Computed values

compound & space group & case & method & ¹³C Fermi contact term a [MHz] & dipolar part of the ¹³C hyperfine interaction, (A∥ − A$_{iso}$)/2 [MHz] & spin density integrated over the atom's Voronoi cell [electrons] \\
\hline
4H-SiC & - & complex of a B-on-C substitution and a Ge-on-Si substitution ($\mathrm{B_{C}}$–$\mathrm{Ge_{Si}}$), 4H polytype, charge 0, spin 1/2, on the hexagonal site of Si and the quasi-cubic site of C, about C1 symmetry, nucleus: C with 4 Si at 1.89 to 1.90 Å, 3.04 Å from the atom with the most spin & DD-PBE0 on HSE06 geometries & 15.8 & 11.4 & 0.103 \\
C & Fd$\bar{3}$m & complex of substitutional As and substitutional Be ($\mathrm{As_{C}}$–$\mathrm{Be_{C}}$), charge 0, spin 1/2, about C3v symmetry, nucleus: C with 3 C at 1.52 Å and 1 As at 1.80 Å, 1.8 Å from the atom with the most spin, mean of 3 alike & DD-PBE0 on HSE06 geometries & 7.41 & 2.85 & 0.021 \\